Simulation summary

| compound | space group | case | theory | remark | result |
|---|---|---|---|---|---|
| amorphous In-Zn mixed oxide with a molar In-to-Zn ratio of 2:1 | - | O atom (bonded to 1 In and 2 Zn; 3.65 Å from the defect) at an O vacancy (charge 0; the missing O was bonded to 3 In and 1 Zn; nearest metals Zn at 1.8 Å, In at 1.8 Å, In at 2.5 Å, In at 2.7 Å and Zn at 3.8 Å) | r²SCAN | such values missed their lab check; a learned potential made the glass | ¹⁷O quadrupolar coupling constant C_Q 3.55 MHz; EFG asymmetry parameter η 0.48 |
| wurtzite GaN | P63mc | Li on Ga's site next to Sc on Ga's site, net spin 2 μB at charge 0 and 1 μB at charge -1 | HSE06 + one-dimensional multiphonon theory | the spin is unsure; the carrier changes its orbital on the way; from an extrapolated curve; near or past the s-wave limit, so it only shows fast capture; such values missed their lab check badly, and real capture can be far faster | direct multiphonon hole capture cross-section at 300 K, charge state -1 3.4e-13 cm²; direct multiphonon hole capture cross-section at 150 K, charge state -1 6.7e-13 cm²; direct multiphonon hole capture cross-section at 450 K, charge state -1 2.2e-13 cm²; direct multiphonon rate coefficient for hole capture at T = 300 K into the defect with initial charge q = -1 3.4e-06 cm³/s; local Arrhenius activation energy of the cross-section for capturing a hole at charge -1, near 300 K -0.03 eV |
| cubic Sc2O3 | Ia-3, no. 206 | interstitial Mn diffusion, path: the lowest for long-range travel, charge +3 | HSE06 | a rival form or path lies close; the supercell may bias an open shell's anisotropy; not checked against measurements | minimum eigenvalue of ΔPij = Pij(saddle) − ⟨Pij(ground state)⟩, averaged over orientations, P being the elastic dipole tensor (positive for expansion) -3.2 eV; second-largest eigenvalue of the migration dipole tensor P_sad − ⟨Pgs⟩, ground state averaged over its orientations, positive sign for dilation 5.0 eV; maximum eigenvalue of the elastic dipole difference P_saddle − ⟨Pgs⟩, with ⟨ ⟩ the average over orientations (positive = expansive) 17.7 eV |
| zinc-blende GaP | F-43m | P on Ga's site, charge -1, spin 1/2, about C3v symmetry, nucleus: Ga with 4 P at 2.35 to 2.37 Å, 3.11 Å from the atom with the most spin, mean of 3 alike | PBEsol on HSE06 geometries | - | site spin magnetisation (Voronoi-cell integration) 0.009 electrons |
| interstitial H near the Si(111)/SiO2 interface | - | 2.0 Å into the amorphous SiO2 from interface 1, bonded to 1 O at charge +1, bonded to 1 Si at charge -1 | HSE06 | one site in one model; its rebonding leaves an atom further out short of a bond; the defect moves or rebonds away from this site; its depth differs with its charge; this method missed its lab check | energy of the 0/-1 charge transition level above the valence-band maximum of silicon 0.97 eV; trap level depth Ec − Et for the 0/-1 transition, relative to Ec of silicon 0.16 eV; thermodynamic transition level ε(0/-1) relative to the valence band maximum of amorphous SiO2 4.49 eV; E_CBM(a-SiO2) − ε(0/-1) 2.98 eV |
| aminated monoclinic HfO2(001), with 3.8 bridging NH2 and 3.8 bridging OH per nm² | - | band of the bend of OH bonded to two Hf (mixed with the rock of CH3 bonded to Si; the lower in wavenumber of 2 such; one mode per cell) at the reacting site after the step N-H* + SiMe3(NMe2) → N-SiMe3* + HNMe2, 1.1 nm² cell | r2SCAN+rVV10 | the product may have lower forms | contribution of the assigned motion to the band 45 % |
| Zr4Al3 | P6/mmm | interstitial O next to a vacancy of Al | LAK + defect scattering theory | not checked against measurements | average residual resistivity per at.% over crystal directions, dilute limit 36.6 μΩ cm per at.% |
| a free-standing (100) film of 6 cation layers cut from polar orthorhombic (Pca21) ZrO2 | - | polar axis c, 1×2 cell, bare, doped with 1 Ba for Zr and 1 O vacancy per 51 Å² cell, dopants in the outermost cation layer | PBEsol on r2SCAN+rVV10 geometries | the same calculation in r2SCAN+rVV10 missed its lab check; the doped film is only metastable | ΔE(Ba, middle → segregated site), negative if favorable -2.459 eV per Ba |
| amorphous In-Zn mixed oxide with a molar In-to-Zn ratio of 1:2 | - | Zn atom (bonded to 4 O; 3.53 Å from the defect) at interstitial H (charge -1; as H on metal; nearest metals Zn at 1.8 Å, In at 2.0 Å, Zn at 2.8 Å, Zn at 3.0 Å and In at 3.0 Å) | r²SCAN | such values missed their lab check; a learned potential made the glass; usually not the lowest form at this charge | ⁶⁷Zn quadrupolar coupling constant C_Q -14.8 MHz; EFG asymmetry parameter η 0.53 |
| 4H-SiC | - | As atom occupying a Si lattice site neighboring a Be atom occupying a Si lattice site, 4H polytype, charge -1, on the Si site with 4 C at 1.89 to 1.90 Å, atom: Be with 4 C at 1.88 to 1.91 Å, part of the defect | HSE06 ΔSCF on r2SCAN geometries | such values missed their lab check, which had only other elements | Be 1s binding energy minus that of beryllium substituting for silicon in charge state -2 0.41 eV |
| amorphous oxide with a metal composition of In:Ga:Zn = 1:4:1 | - | O vacancy with one H 2.2 Å away (charge 0; as H on metal; the missing O was bonded to 3 Ga; the metals nearest to the vacant site are Ga at 1.6 Å, Ga at 1.7 Å, Ga at 2.4 Å, Ga at 3.7 Å and Ga at 3.7 Å) | HSE06 | not checked against measurements; a learned potential made the glass | E(q) − [E(q+1) + E(q−1)]/2 (positive means charge state q is never stable) 1.45 eV |
| CH3CH2OH on acac-precovered Rh(111) (1.9 acac/nm²) | - | 1.57 nm² cell, acac: acetylacetonate | r2SCAN+rVV10//rev-vdW-DF2 | the same calculation in rev-vdW-DF2 missed its lab check on clean surfaces; the slab's lower magnetic state isn't used; the clean surface's cell may differ in width | change in adsorbate binding energy from the clean surface (positive = weakened, negative = strengthened) -0.17 eV |